At the RPBE level, the (210) twin boundary in NiSi of MnP structure type (remark: not checked against measurements) shows a work of separation into two free surfaces of 2.56 J m⁻².
According to r2SCAN, asymmetric Σ3 (110)/(114) tilt boundary about [1-10] in face-centred cubic copper (remark: not checked against measurements) has a work of separation into two free surfaces of 3.24 J m⁻².
According to HSE06, the Σ9 (5 5 11)/(1 1 13)[1-10] asymmetric tilt grain boundary in diamond-cubic Si (remark: not checked against measurements; a lower structure may exist; may not be converged) has a work of separation into two free surfaces of 2.64 J m⁻².
At the r2SCAN level, the CsCl-type NiAl(110)/3.4 F atoms per nm²/CsCl-type NiAl(110) junction (bottom-to-top order, close-packed directions parallel) (remark: this method missed its lab check; an idealized interface; the parted faces rebuild) shows a W_sep at the weakest cut of 2.98 J m⁻².
At the PBEsol level, a junction of two Si-terminated CaF2-type CoSi2(111) electrodes separated by a layer of O with an areal density of 14.7 atoms nm⁻² (listed bottom first, close-packed rows parallel across the junction, the two leads twinned) (remark: the same calculation in r2SCAN missed its lab check; an idealized interface; the parted faces rebuild) shows a W_sep at the weakest cut of 1.19 J m⁻².
According to PBEsol, the Σ77 (8-23)[11-2] symmetric tilt grain boundary in bcc W (remark: not checked against measurements) has a work of separation into two free surfaces of 5.41 J m⁻².
According to RPBE, the hcp Ru(0001) / 7.2 Cl atoms per nm² / CsCl-type RuAl(110) junction (stacking listed from the bottom, 15:8 coincidence supercell, up to 2% strain, close-packed rows aligned) (remark: the same calculation in r2SCAN missed its lab check; an idealized interface; the parted faces rebuild; a lower structure may exist) has a W_sep at the weakest cut of 1.32 J m⁻².
According to RPBE, the Σ31 (7-32)[11-2] symmetric tilt grain boundary in fcc Ir (remark: not checked against measurements) has a work of separation into two free surfaces of 3.78 J m⁻².
At the r2SCAN level, the (301)[010] symmetric tilt grain boundary in C11b WSi2 (remark: not checked against measurements) shows a work of separation into two free surfaces of 3.79 J m⁻².
According to RPBE, the bcc-Mo(110)/fcc-Cu(111) interface at an interfacial C coverage of 7.8 atoms nm⁻² (listed bottom to top, common cell with 11:14 surface unit cells, peak strain 1.7%, successive crystals' close-packed directions rotated 4°) (remark: the same calculation in r2SCAN missed its lab check; an idealized interface; a lower structure may exist) has a W_sep at the weakest cut of 2.13 J m⁻².
At the PBEsol level, the Σ21 (111) twist grain boundary in fcc Ag (remark: not checked against measurements) shows a work of separation into two free surfaces of 1.78 J m⁻².
At the PBEsol level, [1-210] symmetric tilt grain boundary with (10-11) boundary plane in hcp Os (remark: not checked against measurements) shows a work of separation into two free surfaces of 7.01 J m⁻².
At the HSE06 level, the Σ7 (111) twist grain boundary in rock-salt MgO (remark: not checked against measurements) shows a work of separation into two free surfaces of 3.88 J m⁻².
At the PBEsol level, the Σ83 (735)[11-2] symmetric tilt grain boundary in rock-salt TiN (remark: not checked against measurements) shows a work of separation into two free surfaces of 3.27 J m⁻².
At the RPBE level, the (11-24) twin boundary in WC-type TaN (remark: not checked against measurements) shows a work of separation into two free surfaces of 3.03 J m⁻².
According to PBEsol, high-angle Σ5 (310)[001] symmetric tilt GB of fcc Al (remark: not checked against measurements) has a work of separation into two free surfaces of 1.85 J m⁻².
According to PBEsol, the Σ5 (310)[001] symmetric tilt grain boundary in CsCl-type RuAl (remark: not checked against measurements) has a work of separation into two free surfaces of 3.85 J m⁻².
At the r2SCAN level, the Σ9 (111)/(-1-15)[1-10] asymmetric tilt grain boundary in diamond-cubic Ge (remark: not checked against measurements) shows a work of separation into two free surfaces of 1.76 J m⁻².
At the r2SCAN level, the Σ7 (41-50) twin boundary in WC-type MoP (remark: not checked against measurements) shows a work of separation into two free surfaces of 3.85 J m⁻².
At the r2SCAN level, [1-210] symmetric tilt grain boundary with (10-17) boundary plane in hcp Ru (remark: not checked against measurements) shows a work of separation into two free surfaces of 4.59 J m⁻².
According to r2SCAN, the (32-52)-twin boundary in A3-structured Hf (remark: not checked against measurements; a lower structure may exist; the work of separation may be too high; may not be converged; may depend on the cell's size; the boundary is a wide layer) has a work of separation into two free surfaces of 3.33 J m⁻².
According to RPBE, the Σ43 (335)[1-10] symmetric tilt grain boundary in fcc Au (remark: not checked against measurements; a lower structure may exist; the work of separation may be too high; may not be converged) has a work of separation into two free surfaces of 0.92 J m⁻².
According to PBEsol, the Σ5 (310)[001] symmetric tilt grain boundary in bcc Ta (remark: not checked against measurements; may depend on the cell's size) has a work of separation into two free surfaces of 4.36 J m⁻².
At the PBEsol level, the Σ51 (117)[1-10] symmetric tilt grain boundary in rock-salt ZrN (remark: not checked against measurements; the cut leaves faces that lie above the crystal's plain ones) shows a work of separation into two free surfaces of 2.44 J m⁻².